First-principles data

According to r2SCAN+D3(BJ), C20H20S2 in P-1 has a lattice parameter along the a axis of 4.560 Å, a unit-cell edge length b of 7.320 Å, a c-axis length of 12.27 Å, a mass density of 1.365 g/cm³, an avg. NN distance rNN of 1.177 Å and a distance from hydrogen to the closest atom in its first coordination shell of 1.083 Å.